First-principles data

Zn2SnSe4 (zinc tin selenide) (space group #121), antimony-for-tin substitution (Sb(Sn)), 1 of 5 replaced
functional: r2SCAN0
remark: doubtful
calculated widest band gap in the vicinity of the Fermi level: 1.483 eV

Pd-Co-Ni compound Pd2Co8Ni (space group #12)
functional: HSE
remark: doubtful: the cell isn't fully relaxed
electronic DOS in a window of about ±0.4 eV centered on the Fermi energy: 0.339 states/eV per atom
spin polarization around the Fermi energy: -32.81 %
largest single-site spin moment (m_max): 2.346 μB

TiMo2VS8 (space group P3m1), Ta substituting for Mo (site 1 of 2), 1 in 6
functional: r2SCAN+D3(BJ)
lattice constant a: 3.223 Å
unit-cell edge length c: 24.25 Å
average bond length at the dopant site (6 nearest neighbors): 2.440 Å
ΔV_atom/V_atom: 0.596 %

BaPt2InSn (space group P21/m), (010) surface, 7.0 Å film
functional: r²SCAN
work function Φ: 3.4 eV